DFT results

HISS gives TiCu2Al in Fm-3m (-1% biaxial strain in the (110) plane) (remark: without LO-TO splitting) a highest-frequency Γ mode without LO–TO splitting of 314 cm⁻¹.

AM05 gives MgCd2Hg2S5 in R3m a hole effective mass (harmonic mean over directions) of 0.207 mₑ.

PET-MAD-S 1.6 (machine-learned potential) predicts that PbGeSi8 in R3m has an enthalpy of formation of 0.15 eV per atom.

DFT (PBEsol) predicts that Y2O2Se (yttrium oxyselenide) in P-3m1 has a minimum optical phonon frequency ω_min at the Γ point (imaginary modes negative) of 138.9 cm⁻¹, an isotropic average of the lattice thermal conductivity tensor at room temperature of 14.88 W/m·K, a lattice thermal conductivity κ_⊥ (normal to c) at room temperature of 15.33 W/m·K, a κ_L,c(300 K) of 13.99 W/m·K and a Tr(κ_L)/3 at room temperature with zero isotopic mass variance of 15.50 W/m·K.

DFT (r2SCAN) gives SiC (silicon carbide) in Imm2 ((001) in-plane biaxial strain of -1.5%) an energy difference ΔE with respect to the unstrained lattice of 8.614 meV atom⁻¹ and an average in-plane stress (tensile positive) of -8.244 GPa.

DFT-LDA predicts that TiAu4Al3 in P4/mmm has a V/N of 15.7 A^3/atom.

DFT (PBEsol) gives Mo2Ir in I4/mmm an enthalpy of formation of -0.11 eV per atom.

revTPSS predicts that YGaAl3N5 in Imm2 has a hole effective mass (harmonic mean over directions) of 1.196 mₑ.

hybrid DFT (HSE06) predicts that SrPt2Ga3 in P6/mmm has a stiffness matrix element C33 of 217.7 GPa, a stiffness matrix element C44 of 41.23 GPa, a VRH Poisson's ratio of 0.335, a v_L (polycrystal) of 3.927 km/s, a v_t (polycrystal) of 1.954 km/s and an elastic-constant Debye temperature T_D of 245.4 K.

r²SCAN+rVV10 gives TaGaOCl4 in C2 an electron effective mass m* of 1.13 mₑ.

OFR2 predicts that Sr2Ag in Pnnm (at a pressure of 4 GPa) has a V/N of 36.0 A^3/atom.

DFT (PBEsol) gives Sr2K2NiO2Te2 in I4/mmm (remark: not the ground state) a stiffness matrix element C13 of 30.03 GPa, a stiffness matrix element C33 of 78.87 GPa, a stiffness matrix element C44 of 23.28 GPa, a maximum site-projected spin moment of 1.068 μ_B, a VRH Poisson's ratio of 0.299 and a v_L (polycrystal) of 4.028 km/s.

vdW-DF2 predicts that Pd8Te in I4/mmm has an average DOS within approximately ±0.2 eV of the Fermi level of 1.029 states/eV per atom.

WC predicts that Sn3Pb3S2Se4 in C2 (remark: doubtful: it includes the strain energy of another functional's geometry) has a ΔE_mix vs. Immm Pb3SSe2 and Immm Sn3SSe2 of 1.713 meV atom⁻¹.

evGW@r²SCAN predicts that AsTaO4 in I41/a has a computed E_g (direct) of 3.560 eV.

DFT (PBEsol) predicts that BaSrHf2O6 in R3 has a bulk modulus K of 117 GPa.